Computed values

r²SCAN predicts that N on Si's site with added H near the interface of pseudomorphic Si0.75Ge0.25 on Si(001) (3.7 Å into the Si from interface 1) (remark: one site in one model; not checked against measurements) has a ΔE(passivation) with H$_2$ molecules as the source or sink of atoms, for ε$_F$ at midgap in Si$_{0.75}$Ge$_{0.25}$ (negative values exothermic) of -0.60 eV. scalar-relativistic r2SCAN gives the isolated neutral Na–Co diatomic system (Φ = V/V$_C$, with V$_C$ the bare-nucleus Coulomb repulsion, lowest electronic state found) (remark: not checked against measurements) a screening function of the repulsive pair potential at 0.15 Å of 0.355, a screening function of the repulsive pair potential at 0.2 Å of 0.269, a screening function of the repulsive pair potential at 0.25 Å of 0.212, a screening function of the repulsive pair potential at 0.3 Å of 0.172, a screening function of the repulsive pair potential at 0.35 Å of 0.135 and a screening function of the repulsive pair potential at 0.4 Å of 0.106.